DFT results

RuP4 in P41212, temperature: 600, bands: hse06, carriers: holes, doping: 19 / r²SCAN's bands fitted to HSE06's (without spin-orbit coupling) / HSE06 band gap of the band structure used: 1.52 eV
BaAc3Co3NiC8 in P41, No. 76, temperature: 600, bands: hse06, carriers: electrons, doping: 19 / r²SCAN's bands fitted to HSE06's (without spin-orbit coupling) / HSE06 band gap of the band structure used: 0.73 eV
alpha-PbO2-type GeO2, temperature: 300, bands: hse06, carriers: electrons, doping: 19 / r²SCAN's bands fitted to HSE06's (without spin-orbit coupling) / HSE06 band gap of the band structure used: 3.98 eV